First-principles data

When tetragonal Al4 Au5 Hf1 (P4/mmm, tetragonal) is calculated with PBEsol, the formation enthalpy is -0.38 eV/atom.
We ran PBEsol on WMoC2 (P-6) and found that its formation enthalpy is 0.07 eV/atom.
We ran RPA@r2SCAN on CaNiAlSi2 (I-4m2) and found that its formation enthalpy is -0.46 eV/atom.
We ran PET-OMAD-S (machine-learned potential) on orthorhombic In4 P3 Sb1 (Pmm2, orthorhombic) and found that its formation enthalpy is -0.15 eV/atom.
When orthorhombic Ag2 Ge1 In1 Sr1 (Imm2, orthorhombic) is calculated with PET-OMat-S (machine-learned potential), the formation enthalpy is -0.33 eV/atom.
We ran HSE06+D3(BJ) on triclinic Br4 Cu2 I2 Te1 (P1̄, triclinic) and found that its formation enthalpy is -0.51 eV/atom.
When orthorhombic C3 Hf2 N1 V2 (Pmmm, orthorhombic) is calculated with HSE06, the formation enthalpy is -0.78 eV/atom.
We ran vdW-DF-cx on tetragonal Au1 Pd1 Sc2 (P4/mmm, tetragonal) and found that its formation enthalpy is -0.86 eV/atom.